Within rev-vdW-DF2, CCHCH2CC(ads) on Ru(0001) is found to have a nearest surface Ru distance from adsorbate C of 1.95 Å, a largest C-C bond length inside the adsorbate of 1.53 Å and a largest C-H bond length inside the adsorbate of 1.11 Å.